Calculated properties

Crystal  Case  Theory  Remark  Shortest pseudocubic lattice parameter [Å]  Middle pseudocubic lattice parameter [Å]  Largest of the three pseudocubic cell lengths [Å]
monoclinic (P21/c) Hf0.5Zr0.5O2 with Ba on 3.12% of the cation sites and compensating vacancies on 1.56% of the O sites  clamped to the polar phase's (111) plane at +1% biaxial strain, in its own lowest orientation, one quasi-random Zr16Hf15BaO63 cell  LDA  not checked against measurements  4.896  5.052  5.266
monoclinic ZrO2 (P21/c) with compensating vacancies on 3.12% of the O sites and 12.5 cat.% La successively filling adjacent cation planes perpendicular to the b axis of the polar phase  σ = 0, Zr28La4O62 supercell  r2SCAN+rVV10  not checked against measurements  5.211  5.248  5.345
polar orthorhombic (Pca21) HfO2  clamped to the polar phase's (011) plane at -3% biaxial strain, in its own lowest orientation  LDA  not checked against measurements  4.988  4.992  5.027
ZrO2 (monoclinic, P21/c)  lattice-matched to the polar phase's (101) plane under +1% biaxial strain, in its own preferred orientation by energy  r2SCAN  not checked against measurements  5.069  5.123  5.337
non-polar orthorhombic (Pbcn) Hf0.5Zr0.5O2 with Al on 12.5% of the cation sites and Ta on 12.5% of the cation sites  stress-free, one quasi-random Hf12Zr12Al4Ta4O64 cell  r2SCAN  not checked against measurements  4.862  5.143  5.665
monoclinic (P21/c) HfO2 with Al on 6.25% of the cation sites and compensating vacancies on 1.56% of the O sites, with the dopants filling adjacent cation planes in turn, normal to the polar phase's c axis  stress-free, Hf30Al2O63 cell  HSE06  not checked against measurements  5.115  5.147  5.302
(In, Ta) co-doped monoclinic Hf0.5Zr0.5O2 (P21/c) with 6.25% In and 6.25% Ta on the cation sites  σ = 0, single SQS configuration, Hf14Zr14In2Ta2O64  r2SCAN+rVV10  not checked against measurements  5.105  5.201  5.271
orthorhombic antipolar ZrO2 (space group No. 61, Pbca) containing iron on 6.25% of its cation sites and charge-balancing oxygen vacancies on 1.56% of its O sites  σ = 0, single SQS configuration, Zr30Fe2O63  PBEsol  not checked against measurements  5.016  5.074  5.229
tetragonal (P42/nmc) ZrO2 with Sm on 12.5% of the cation sites and compensating vacancies on 3.12% of the O sites  stress-free, one quasi-random Zr28Sm4O62 cell  r2SCAN  not checked against measurements  5.162  5.163  5.193
nonpolar orthorhombic Pbcn polymorph of HfO2 at an Sn cation fraction of 25%  σ = 0, single SQS configuration, Hf24Sn8O64  r2SCAN+rVV10  not checked against measurements  4.872  5.203  5.709
antipolar orthorhombic (Pbca) ZrO2 with Si on 6.25% of the cation sites  clamped to the polar phase's (001) plane at +2% biaxial strain, in its own lowest orientation, one quasi-random Zr30Si2O64 cell  r2SCAN  not checked against measurements  4.949  5.161  5.435
polar orthorhombic (Pca21) HfO2 with Mg on 3.12% of the cation sites and compensating vacancies on 1.56% of the O sites  clamped to the polar phase's (001) plane at -1% biaxial strain, in its own lowest orientation, one quasi-random Hf31MgO63 cell  PBEsol  not checked against measurements  4.965  5.086  5.168
tetragonal (P42/nmc) HfO2 with Al on 3.12% of the cation sites and F on 1.56% of the anion sites  stress-free, one quasi-random Hf31AlO63F cell  HSE06  not checked against measurements; the tetragonal cell is distorted, and is tetragonal only on average  5.063  5.085  5.209
P42/nmc tetragonal ZrO2 containing 12.5% scandium and 12.5% tantalum on the metal sites  σ = 0, single SQS configuration, Zr24Sc4Ta4O64  r2SCAN  not checked against measurements; the tetragonal cell is distorted, and is tetragonal only on average  5.075  5.083  5.265
non-polar orthorhombic (Pbcn) HfO2 with Ce on 6.25% of the cation sites  clamped to the polar phase's (001) plane at -1% biaxial strain, in its own lowest orientation, one quasi-random Hf30Ce2O64 cell  PBEsol  not checked against measurements  4.995  5.195  5.672
t-phase ZrO2 (space group P42/nmc) with 6.25 cation% Ce  in-plane cell vectors of the polar phase's (001) plane scaled by +1% biaxial strain, own orientation of lowest energy, one special quasi-random Zr30Ce2O64 cell  r2SCAN+rVV10  not checked against measurements  5.078  5.139  5.341